Simulation summary

rev-vdW-DF2 predicts that SiHCl3/(2×2)-O/Ir(111) with a quarter monolayer of fcc-site O (adsorbed without dissociation, 0.98/nm²) (remark: partly dissociated, with a bond stretched by over 18%; at best metastable, as a reacted form is lower in r2SCAN+rVV10) has a length of the shortest adsorbate-to-surface Si-Ir bond of 2.36 angstrom. rev-vdW-DF2 predicts that SiH2I adsorbed on Si-terminated IrSi(011) (axes b < a < c) (remark: some starts fell apart, so it may be short-lived) has a d(Si_ads–Ir_surf), shortest of 2.31 angstrom, a d(H_ads–Ir_surf), shortest of 1.78 angstrom, a d(I_ads–Si_surf), shortest of 2.78 angstrom, a longest Si–H bond in the adsorbed species of 1.71 angstrom and a Si–I bond length in the adsorbate of 2.64 angstrom.